First-principles data

An O atom (bonded to 3 Ga; 2.47 Å from the defect) at an O vacancy holding one H (charge +1; as H on metal; the missing O was bonded to 3 Ga; nearest metals Ga at 1.6 Å, Ga at 2.2 Å, Ga at 2.7 Å, Zn at 3.2 Å and Ga at 3.5 Å) in amorphous Ga-Zn oxide (Ga:Zn = 2:1) was studied in LAK on r2SCAN geometries (remark: such values missed their lab check; a learned potential made the glass), where its ¹⁷O C_Q equals 4.87 MHz.
Within r2SCAN+rVV10, the band of the skeletal bend at CH bonded to two C and Ru (mixed with the skeletal bend at Ru bonded to six C and N; skeletal bend at C bonded to O and Ru; the lower in wavenumber of 2 such; 2 modes per cell) at the reacting site after the step Ru(chd)(CO)3 → Ru(chd)(CO)2* + CO (chd = 1,3-cyclohexadiene) on β-Si3N4(0001) with NH2 and NH coverages of 6.0 and 6.0 nm⁻² (1.5 nm² supercell) (remark: such values missed their lab check in r2SCAN+rVV10; the product may have lower forms) is found to have an intensity-weighted ⟨ν̃_harm⟩ of 546 cm-1 and a ν̃_harm with H replaced by ²H of 513 cm-1.
Within DFT-r2SCAN, the 13 O atoms (those within 4 Å of the defect) at an O vacancy (charge +2; the missing O was bonded to 1 In and 2 Zn; nearest metals Zn at 2.0 Å, Zn at 2.1 Å, In at 2.3 Å, Zn at 3.2 Å and In at 3.6 Å) in In-Zn-O in the amorphous phase (In:Zn at. ratio 5:1) (remark: not checked against measurements; a learned potential made the glass; without the cell's charged background, about 0.2 eV higher per unit of positive charge) is found to have an average defect-induced change in the initial-state O 1s binding energy of the same atoms of 0.25 eV.
the reaction Al(C2H5)3* → Al(C2H5)2* + C2H5* on Al/Ni-terminated NiAl(110) precovered with 3.0 Me-amd per nm² (1.64 nm² cell, Me-amd: N,N'-dimethylacetamidinate) was studied in harmonic transition-state theory on RPBE//rev-vdW-DF2 (remark: the barrier may be too high, as the path starts above the reactants' lowest state; may be too fast, as any rise to the separated fragments isn't counted), where its log10 of the unblocked reaction probability per gas-surface encounter at 300 °C (no blocking by the layer) equals -53.3.
The reaction Al-O + HCl → Al-Cl + H-O of one molecule with one Al-O bond in Al2SiO5 glass (one representative bond of length 1.81 Å between the attacked Al (bound to 4 O) and the departing O (bound to 1 Si and 2 Al, at 112° and 122° to the bond)) was studied in r2SCAN+rVV10 (remark: barely checked against measurements; a learned potential made the glass; other bonds change too; probably about 0.2 eV too low, to judge by coupled cluster on molecules; the search is unsure in glasses with a metal), where its E(TS) − E(free molecule) − E(empty glass) equals 1.94 eV.
A vacancy–Zr defect pair (Va_Ga–Zr_Ga) in beta-Ga2O3 (Ga sites with 4 O ligands, mean bond length 1.84 Å, and 4 O ligands, mean bond length 1.84 Å, net spin moment 2 μB when the charge is 0 and 1 μB when it is -1) was studied in DD-r2SCAN (remark: it has rearranged away from the named sites; one charge is never the lowest (negative U); from an extrapolated curve; such barriers missed their lab check, and real ones can be far lower), where its classical electron trapping barrier from configuration-coordinate potential energy curves, defect charge 0 before capture equals 0.39 eV.
Au incorporated on the Al sublattice (Au_Al) in luzonite Ga3AlAs4 (P-43m) (atomically ordered alloy) was studied in DFT-r2SCAN, where its Au–As nearest-neighbour bond length for charge -1 equals 2.50 angstrom, its Au dopant offset from the lattice site at q = -1 equals 0.02 angstrom, its Au–As nearest-neighbour bond length for charge -2 equals 2.49 angstrom and its Au dopant offset from the lattice site at q = -2 equals 0.02 angstrom.
the reaction SiH3N(CH3)2* → N(CH3)2* + SiH3* on Si-terminated IrSi(011) (axes b < a < c) precovered with 5.1 F per nm² (1.57 nm² surface supercell) was studied in RPBE//rev-vdW-DF2 (remark: it may split as it lands; the surface itself rearranges; only an estimate, as no saddle converged), where its forward activation barrier from the adsorbed reactant equals 1.32 eV.
Within HSE06 on r2SCAN geometries, an O atom (bonded to 4 Zn; 2.96 Å from the defect) at an O vacancy with one H 3.4 Å away (charge -1; as H on metal; the missing O was bonded to 4 Zn; the metals nearest to the vacant site are In at 1.8 Å, Zn at 1.9 Å, Zn at 1.9 Å, Zn at 2.7 Å and Zn at 3.1 Å) in In-Zn-O in the amorphous phase (In:Zn at. ratio 1:3) (remark: such values missed their lab check; a learned potential made the glass; it may ionize in a larger cell; metals trap two of the electrons, and in HSE06 such forms are almost never as stable as charge +1) is found to have a ¹⁷O C_Q of 1.87 MHz.
Co(CH2CHCH2)(CO)2 + CH3CH2I → Co(CH2CHCH2)(C2H5)I(CO)2 (gas phase, oxidative addition) was studied in ωB97X-D3(BJ) (remark: the path may end in a higher isomer of the product), where its C···I distance for the cleaved bond in the product equals 4.62 angstrom, its Mayer bond order (MBO) of the cleaved C–I bond in the product equals 0.06, its new Co–C bond length in the product equals 2.02 angstrom, its Mayer's bond order for the new cobalt-carbon bond in the reaction product equals 0.93, its new Co–I bond length in the product equals 2.64 angstrom and its Mayer's bond order for the new cobalt-iodine bond in the reaction product equals 0.81.
The etch step *Zn + *OH + HF(g) + H2O(g) → *Zn-F + H2O(g) + H2O(g) (HF turning OH into H2O, with H2O as the proton's relay) on hydroxylated wurtzite ZnO(0001), with 5.6 bridging OH per nm² (1.08 nm² cell) was studied in r2SCAN+rVV10 (remark: not checked against measurements; other bonds change too; the polar slab has an unscreened field), where its E(separated products) − E(separated reactants) equals -0.32 eV and its final-state energy relative to the separated reactants (products still adsorbed) equals -2.94 eV.
Within rev-vdW-DF2, the band of the O-H stretch of hydrogen-bonded OH bonded to Ga (one mode per cell) at the reacting site after the step O-H* + O-AlMe2* → (O)2AlMe* + CH4 (earlier: AlMe3 monomer binds at O-H and loses Me as CH4) on a-InGaZnO4 with 6.9 surface OH sites per nm² (1.2 nm² supercell) (remark: such values missed their lab check in r2SCAN+rVV10; one small patch, and a learned potential made the glass; the product may have lower forms) is found to have a ν̃_harm of 3671 cm-1.
an O vacancy near the interface of amorphous SiO2 on monolayer MoS2 (3.2 Å into the amorphous SiO2 from interface 1, total charge +1, reaction: Si-H-Si → Si-Si + H on a nearby anion) was studied in HISS + transition-state theory with a kT/h prefactor (remark: one path at one site in one model; not checked against measurements), where its log10 of the ZPE-corrected forward rate constant in s⁻¹ at 125 °C equals -16.6 and its log10 of the ZPE-corrected forward rate constant in s⁻¹ at 400 °C equals -4.3.
Within r2SCAN on HSE06 geometries, Mn incorporated on the Al sublattice (Mn_Al) in AlN (charge +2, spin 1, about C3v symmetry, nucleus: Mn with 4 N at 1.80 to 1.81 Å, part of the defect and with the most spin) (remark: not checked against measurements) is found to have a ⁵⁵Mn quadrupole coupling constant CQ of 3.32 MHz.
Within DD-RSH-CAM, an interstitial Pt atom (Pt_i) in In4AsP3 (P-43m) (atomically ordered alloy) (remark: a lower state may be missing; this method missed its lab check on levels) is found to have a full width at half maximum of the emission band at 300 K for electron capture at charge +1 of 0.25 eV.
wurtzite GaN alloyed with Zn and Zr at 8.33% and 8.33% of the cation sites, respectively ((0001) thin film under +2% biaxial strain, one quasirandom Ga40Zn4Zr4N48 supercell) was studied in DFT-PBEsol (remark: not checked against measurements), where its longitudinal acoustic velocity along c (open circuit) equals 7.13 km s⁻¹.